First-principles data

With r2SCAN with HSE06 band edges, we obtain for the interface between crystalline MoYN2 and Al2O3, interfacial oxygen 4.5 nm⁻² (remark: a learned potential made the glass; doubtful) an EF − Ev at the interface of 4.023 eV. Calculations on P63/mmc BN(0001) on P-3m1 Nd2O3(0001) with r2SCAN+rVV10 with HSE06 band edges (remark: 4f levels left out) yield an Ev(BN) - Ev(Nd2O3) of -0.14 eV and an Ec(BN) - Ec(Nd2O3) of 0.11 eV. Calculations on TiAl(101) on ScPO4(100) (zircon structure) with r2SCAN+rVV10 with HSE06 band edges yield an Ec − EF at the interface of 1.87 eV. With r2SCAN+rVV10, we obtain for CrB-type TaB (010) deposited on cubic ZnTe (110) a minimum interfacial distance of 2.58 Å and an interfacial dipole of 0.27 eV. With r2SCAN+rVV10, we obtain for Fm-3m ScSb(100) on Fm-3m YSe(100) a work of separation of 1.43 J/m^2, a minimum interfacial distance of 2.85 Å and a contact potential difference V_CPD of 1.69 eV. With r2SCAN+rVV10 with HSE06 band edges, we obtain for P-3m1 Sc2C(01-11) on Pmc21 AlGaN2(010) [wurtzite (10-10)] (remark: this method failed a lab check: a barrier's change between two metals on one substrate) an Ec − EF at the interface of 1.60 eV and an EF − Ev at the interface of 2.79 eV. Calculations on tetragonal AgInSe2 (110) with a tetragonal AlInAs2 (100) [zincblende (110)] overlayer with r2SCAN+rVV10 with HSE06 band edges (remark: not checked against measurements) yield an Ev(AlInAs2) - Ev(AgInSe2) of 0.37 eV and an Ec(AlInAs2) - Ec(AgInSe2) of 0.88 eV. With r2SCAN+rVV10 with HSE06 band edges, we obtain for cubic FeRh (100) on trigonal Te (10-10) (remark: this method failed a lab check: a barrier's change between two metals on one substrate) an Ec − EF at the interface of 0.36 eV and an EF − Ev at the interface of 0.05 eV.